First-principles data

Zr2VN3 [P-3m1] was studied in PET-OMat-S (machine-learned potential) (remark: without LO-TO splitting), where its highest phonon wavenumber at q = 0 (without LO–TO splitting) equals 516 cm^-1.
Within PET-MAD-S 1.6 (machine-learned potential), Al4PAs2Sb [P3m1, #156] (remark: without LO-TO splitting) is found to have a highest phonon wavenumber at q = 0 (without LO–TO splitting) of 423 cm^-1.
Within PBEsol, TaSiC2 [P6_3mc, #186] (remark: without LO-TO splitting) is found to have a highest phonon wavenumber at q = 0 (without LO–TO splitting) of 731 cm^-1.
intermetallic PdNiAl3 [P3m1, #156] was studied in EAM (force field) (remark: without LO-TO splitting), where its highest phonon wavenumber at q = 0 (without LO–TO splitting) equals 311 cm^-1.
Within EAM (force field), intermetallic TaW2Mo [Cmm2, #35] (remark: without LO-TO splitting) is found to have a highest phonon wavenumber at q = 0 (without LO–TO splitting) of 240 cm^-1.
Within PBE+D3(BJ), AgSbBr4 [P2/m, #10] (remark: without LO-TO splitting) is found to have a highest phonon wavenumber at q = 0 (without LO–TO splitting) of 185 cm^-1.
HfVO4 [Pc] was studied in PET-OMat-S (machine-learned potential) (remark: without LO-TO splitting), where its highest phonon wavenumber at q = 0 (without LO–TO splitting) equals 733 cm^-1.
zirconium molybdenum nitride (ZrMoN2) [P-6m2, #187] was studied in PET-MAD-S 1.6 (machine-learned potential) (remark: without LO-TO splitting), where its highest phonon wavenumber at q = 0 (without LO–TO splitting) equals 599 cm^-1.
Within PBE+D3(BJ), ScSbSe2Te [R3m, #160] (remark: without LO-TO splitting) is found to have a highest phonon wavenumber at q = 0 (without LO–TO splitting) of 255 cm^-1.
indium gallium aluminum nitride (InGaAlN3) [P3m1, #156] was studied in PBE (remark: without LO-TO splitting), where its highest phonon wavenumber at q = 0 (without LO–TO splitting) equals 739 cm^-1.
Within PET-OMat-S (machine-learned potential), intermetallic ZrCuSn2 [P4/nmm, #129] (remark: without LO-TO splitting) is found to have a highest phonon wavenumber at q = 0 (without LO–TO splitting) of 193 cm^-1.
Within PBEsol, InAlO3 [R3c] (remark: without LO-TO splitting) is found to have a highest phonon wavenumber at q = 0 (without LO–TO splitting) of 677 cm^-1.
Cs4PBr [R-3m, #166] was studied in PET-OMat-S (machine-learned potential) (remark: without LO-TO splitting), where its highest phonon wavenumber at q = 0 (without LO–TO splitting) equals 173 cm^-1.
MgCd3SSe3 [R3m] was studied in PBEsol (remark: without LO-TO splitting), where its highest phonon wavenumber at q = 0 (without LO–TO splitting) equals 302 cm^-1.
Within SevenNet-0 (machine-learned potential), RhCu [P-6m2] (remark: without LO-TO splitting) is found to have a highest phonon wavenumber at q = 0 (without LO–TO splitting) of 242 cm^-1.
MoPb2 [P6422] was studied in PBEsol (remark: without LO-TO splitting), where its highest phonon wavenumber at q = 0 (without LO–TO splitting) equals 156 cm^-1.
cesium strontium chloride (CsSrCl3) [Cmcm, #63] was studied in PBEsol (remark: without LO-TO splitting), where its highest phonon wavenumber at q = 0 (without LO–TO splitting) equals 225 cm^-1.
intermetallic Ni3Al4 [C2/m, #12] was studied in MEAM (force field) (remark: doubtful: it relaxed to a cell whose proportions differ from the given one's by over 8%; without LO-TO splitting), where its highest phonon wavenumber at q = 0 (without LO–TO splitting) equals 399 cm^-1.
Within PBE, intermetallic Nb2WMo2 [I4/mmm, #139] (remark: without LO-TO splitting) is found to have a highest phonon wavenumber at q = 0 (without LO–TO splitting) of 261 cm^-1.
In5AsSb4 [I-4m2, #119] was studied in PBE (remark: without LO-TO splitting), where its highest phonon wavenumber at q = 0 (without LO–TO splitting) equals 186 cm^-1.
Within rVV10, B2CTe [R3m] (remark: without LO-TO splitting) is found to have a highest phonon wavenumber at q = 0 (without LO–TO splitting) of 920 cm^-1.
Within r2SCAN+D3(BJ), tin zinc oxide (Sn2ZnO3) [P2_1/m, #11] (remark: without LO-TO splitting) is found to have a highest phonon wavenumber at q = 0 (without LO–TO splitting) of 574 cm^-1.
Within PBE+D3(BJ), TiAsCl [P3m1] (remark: without LO-TO splitting) is found to have a highest phonon wavenumber at q = 0 (without LO–TO splitting) of 320 cm^-1.
Within PBEsol, cobalt zinc telluride (CoZnTe2) [P-3m1, #164] (remark: without LO-TO splitting) is found to have a highest phonon wavenumber at q = 0 (without LO–TO splitting) of 203 cm^-1.